{"formula": "ordered CdTe0.25Se0.75", "sg": "R3m, no. 160", "xc": "HSE06 + SOC", "undoped Seebeck coefficient at 600 K [μV/K]": -310, "undoped Seebeck coefficient at 900 K [μV/K]": -236}
{"formula": "BeCd3Te4", "sg": "I-42m, no. 121", "case": "holes", "xc": "r2SCAN + SOC", "S at carrier concentration 1e+18 cm⁻³ and T = 900 K [μV/K]": 628, "S at carrier concentration 1e+19 cm⁻³ and T = 900 K [μV/K]": 430, "S at carrier concentration 1e+20 cm⁻³ and T = 900 K [μV/K]": 240, "S at carrier concentration 1e+21 cm⁻³ and T = 900 K [μV/K]": 94}